crystal & symmetry & system & theory & remark & result \\
\hline
orthorhombic C2Si2TaTi3 & Pmm2, no. 25 & - & SOGGA & - & E_form -0.33 eV atom⁻¹ \\
trigonal KRhS2 & P-3m1, no. 164 & - & r2SCAN & without LO-TO splitting & highest phonon wavenumber at q = 0 (without LO–TO splitting) 327 cm^-1 \\
trigonal Al6N5P & P31m, no. 157 & - & PBEsol & - & static k value 10.8 \\
tetragonal BaCu2InS4 & I-42m, no. 121 & - & optB86b-vdW & doubtful: it includes the strain energy of another functional's geometry & E_form -0.90 eV atom⁻¹ \\
RbNa2Sc3Te6 & Cm & - & HSE12 & - & calculated Eg (direct) 2.409 eV; direction-averaged hole mass mh (harmonic mean) 0.324 m0; polycrystalline shear modulus in the Voigt-Reuss-Hill approximation 16.72 GPa; Hill-averaged Young's modulus 43.01 GPa; VRH Poisson's ratio 0.286; longitudinal wave speed cL in a polycrystal 3.494 km s⁻¹ \\
tetragonal CaInOSr2 & P4/mmm, no. 123 & - & WC & - & E_form -1.40 eV atom⁻¹ \\
double perovskite GeLa2MgO6 & - & - & r2SCAN+D3(BJ) & - & calculated electronic band gap 4.89 eV \\
orthorhombic Mo3NbW2 & Amm2, no. 38 & - & PBEsol & - & electronic density of states near the Fermi level (within about 0.2 eV) 0.480 states/eV per atom; polycrystalline shear modulus in the Voigt-Reuss-Hill approximation 127.1 GPa; Hill-averaged Young's modulus 330.9 GPa; direction-averaged Drude plasma frequency 7.600 eV; direction-averaged ρλ 7.675 10⁻¹⁶ Ω m²; VRH Poisson's ratio 0.301 \\
orthorhombic Cu2Mg3Sr6Zn & Cmmm, no. 65 & - & PBEsol & - & K0 26 GPa \\
monoclinic ORb2Se2Zn2 & C2/m, no. 12 & +2% strain applied along the [100] axis & r2SCAN & - & total energy per atom referenced to zero strain 2.588 meV atom⁻¹; longitudinal stress in uniaxial tension (+) or compression (−) 1.710 GPa \\
orthorhombic S & C222_1, no. 20 & - & HISS & - & calculated Eg (direct) 3.149 eV \\
triclinic NbS8SnWZr & P-1, no. 2 & - & HSE06 & - & calculated electronic band gap 0.00 eV \\